First-principles data

indium oxide (In₂O₃) (Cmc2₁), under biaxial strain of +3% in the (001) plane by PBEsol → electron effective mass 0.26 m₀; vs experiment: unstrained In2O3 (Ia-3): electron mass 0.3 m_e (crystalline)